crystal & case & functional & remark & harmonic wavenumber of the lowest mode in the band [cm⁻¹] & position of the band's highest-lying mode in the harmonic approximation [cm⁻¹] \\
\hline
Si(100)-2×1 saturated with one NH₂ and one H per dimer (NH₂ groups aligned on one side of the row) & band of the rock of NH2 bonded to Si (3 modes per cell) at the reacting site before the step N-H* + SiMe3(NMe2) → N-SiMe3* + HNMe2, 1.2 nm² per periodic cell & r²SCAN+rVV10 & - & 850 & 864 \\
α-cristobalite SiO2(101) with 4.9 Si-CH3 per nm² & band of the antisymmetric deformation of CH3 bonded to Si (16 modes per cell), 1.6 nm² per periodic cell & r²SCAN+rVV10 & such values missed their lab check in r2SCAN+rVV10 & 1421 & 1463 \\